Computed values

1. the reaction CH2NH2* → CH2* + NH2* on Al-terminated Al3Ta(110): harmonic transition-state theory on rev-vdW-DF2 (remark: this method missed its lab check on barriers) log10(k_1/s⁻¹), forward step, T = 200 °C -1.3, log10(k_1/s⁻¹), forward step, T = 300 °C 1.4, log10(k_1/s⁻¹), forward step, T = 400 °C 3.3, log10 of the reverse reaction rate per site in s⁻¹ at unit coverages and 300 °C -5.4
2. ionizing collision of an electron with a free CHF₂CHF molecule producing CHF₂CH + F⁺ + 2e, parent molecule: 1,2,2-trifluoroethyl radical: r²SCAN-D4//ωB97X-D3(BJ) (remark: not checked against measurements) 0 K thermochemical limit for the reaction 22.64 eV
3. bare Pt(111) as against amorphous SiO₂ with 4.1 × 10¹⁴ OH/cm², initial uptake of HfI4 with no inhibitor, under 10 Pa of precursor: transition-state theory on rev-vdW-DF2//r²SCAN+rVV10 (no better than guessing on published processes) (remark: this method missed its lab check on sticking probabilities; first steps on ideal surfaces, not a film's selectivity; one patch of a glass that a learned potential made; the reference surface relaxed to a lower form; the slab has a lower form; this approach missed its lab check on selectivity; uptake on Pt(111) may be too high) log10 uptake rate on Pt(111) minus log10 uptake rate on SiO₂ at 150 °C 0.0, log10 uptake rate on Pt(111) minus log10 uptake rate on SiO₂ at 250 °C 0.0, log10 uptake rate on Pt(111) minus log10 uptake rate on SiO₂ at 350 °C 0.2
4. polar dissociation of an isolated CHBr molecule to CH⁺ and Br⁻ by electron impact: CCSD(T)//ωB97X-D3(BJ) (remark: not checked against measurements; a ground state's spin is unsure; spin-contaminated) 0 K thermochemical limit for the reaction 10.60 eV
5. a-In–Ga–Zn–O with cation ratio In:Ga:Zn = 4:1:1, O atom (bonded to 2 In and 2 Zn; 3.63 Å from the defect) at interstitial H (charge +1; as a hydroxyl; nearest metals Zn at 2.4 Å, In at 2.5 Å, In at 2.6 Å, In at 2.7 Å and In at 2.7 Å): DFT-r2SCAN (remark: such values missed their lab check; a learned potential made the glass) electric quadrupole coupling constant C_Q of the O-17 nucleus 2.14 MHz, electric-field-gradient (EFG) asymmetry η 0.66
6. alpha-aluminium oxide [R3̄c], interstitial helium diffusion, path: the lowest for long-range travel, charge 0: DFT-PBEsol (remark: not checked against measurements) lowest eigenvalue of the saddle-point elastic dipole tensor relative to the orientation-averaged ground state (positive for lattice expansion) -1.7 eV, middle eigenvalue of ΔP = P_saddle − ⟨P_ground state⟩, with ⟨ ⟩ the average over orientations (positive for lattice expansion) 4.8 eV, ΔP_max, largest principal elastic dipole of the transition state after subtracting the orientation-averaged ground-state dipole (positive for dilatation of the crystal) 9.5 eV
7. gaseous PdCp⁺, triplet, cation of: (cyclopentadienyl)palladium: ωB97X-D3(BJ) zero-point energy 2.284 eV
8. reaction Rh(EtCp)* + O* → Rh* + cyclo[C(CH2CH3)(O)CHCHCHCH]* on Rh(111): r²SCAN+rVV10//rev-vdW-DF2 (remark: the same calculation in rev-vdW-DF2 missed its lab check; the saddle is only one stage's, and another may be higher; a much lower path may exist; DFT didn't follow the whole path; the slab's lower magnetic state isn't used) energy barrier measured from the isolated adsorbed reactants 1.92 eV
9. the gas-phase dissociative electron attachment e⁻ + SOI2 → SI2 + O⁻: PBE0-D3(BJ)//ωB97X-D3(BJ) (remark: not checked against measurements) 0 K thermochemical limit for the reaction 2.54 eV
10. the gas-phase abstraction Ga(CH3)3 + OH → Ga(CH2)(CH3)2 + H2O: ωB97X-D3(BJ) bond length r(C–H) (reactant 1, reacting bond) 1.10 Å, MBO of the reacting C–H bond in reactant 1 0.95, net charge on the Ga atom in reactant 1 by Hirshfeld partitioning 0.52 e, q_Hirshfeld(C) at the reaction site in the first reactant -0.29 e
11. cyclo[C(CH2CH3)CH2CH2CH2CH2CH] adsorbed on Mo(111): optB88-vdW//rev-vdW-DF2 (remark: the same calculation in rev-vdW-DF2 missed its lab check on binding energies) harmonic free energy of adsorption at 10 Pa and 200 °C -0.07 eV, harmonic free energy of adsorption at 10 Pa and 300 °C 0.23 eV, harmonic free energy of adsorption at 10 Pa and 400 °C 0.52 eV
12. gas-phase reaction Hf(NiPr2)(OMe)3 → HfH(OMe)3 + iPrN=CMe2: r²SCAN-D4//PBE0-D3(BJ) (remark: not checked against measurements; the saddle lies below the separated products) Δ‡H at 298 K (one step) 152.1 kJ/mol